With DFT (r2SCAN), we obtain for yttrium orthoniobate (space group #65) (3 GPa) a reciprocal of the direction-averaged inverse hole effective mass of 2.200 m_0.
Calculations on ordered Ge1.5Si1.5N4 (space group #166) with PBE+D3(BJ) yield a reciprocal of the direction-averaged inverse hole effective mass of 0.834 m_0.
With DFT (PBE), we obtain for HfSi4C5 (space group #160) a reciprocal of the direction-averaged inverse hole effective mass of 0.723 m_0.
Calculations on Sc2AlGa3N6 (space group P2/m) with DFT (PBEsol) (remark: doubtful) yield a reciprocal of the direction-averaged inverse hole effective mass of 0.601 m_0.